{"formula": "wurtzite ZnO", "sg": "P63mc", "case": "vacancy of Zn, charge -1, spin 1/2, about Cs symmetry, nucleus: Zn with 4 O at 1.89 to 2.02 Å, 5.18 Å from the atom with the most spin, mean of 2 alike", "xc": "PBEsol on HSE06 geometries", "remark": "the isotropic part lacks core polarization", "⁶⁷Zn Fermi contact parameter a [MHz]": -3.04, "axial hyperfine parameter b(⁶⁷Zn) (where A∥ = a + 2b) [MHz]": 0.93}
{"formula": "InGaZnO4", "sg": "No. 10", "case": "Ir_Ga, Ga and Zn ordered in rows, charge +1, spin 1/2, about Cs symmetry, nucleus: Zn with 4 O at 1.95 to 2.05 Å, 3.45 Å from the atom with the most spin, mean of 2 alike", "xc": "DD-PBE0 on HSE06 geometries", "remark": "the isotropic part lacks core polarization", "⁶⁷Zn Fermi contact parameter a [MHz]": 7.05, "axial hyperfine parameter b(⁶⁷Zn) (where A∥ = a + 2b) [MHz]": 0.95}